Computed values

compound, space group, case, theory, result
rhombohedral Hg7Se3Te4, R3m, -, Stillinger-Weber (force field), atomic volume 31.2 Å³ per atom
rhombohedral K2ZnGeCl6, R3, -, r²SCAN, "lowest optical-branch frequency at the BZ center (negative for an imaginary mode) 32.53 cm-1; orientationally averaged electronic relative permittivity ε_r,∞ 2.548; polarization-averaged long-wavelength refractive index 1.596; extraordinary minus ordinary refractive index -0.071"
chalcopyrite-type zinc tin antimonide, -, -, optB88-vdW, atomic volume 32.5 Å³ per atom
SrRu2GeAs, I4mm, +2% biaxial strain in the (001) plane, PBEsol+DMFT, maximum dynamically screened moment of a d shell in the paramagnetic state 0.072 μ_B; largest instantaneous d-electron local moment 1.441 μ_B; quasiparticle mass enhancement 1.119
monoclinic Y2BiSbTe6, Pm, -, HSE, calculated E_gap 0.96 eV
trigonal LaHfSbO6, P312, -, GGA-PBEsol, "lowest optical-branch frequency at the BZ center (negative for an imaginary mode) 92.15 cm-1; orientationally averaged electronic relative permittivity ε_r,∞ 4.186; polarization-averaged long-wavelength refractive index 2.046; extraordinary minus ordinary refractive index -0.143"
monoclinic GaB3As2PSb, Cm, -, HSE, atomic volume 16.3 Å³ per atom
tetragonal zinc copper gallium arsenide (Zn4CuGaAs), P4/mmm, -, r2SCAN-L, heat of formation 0.05 eV atom⁻¹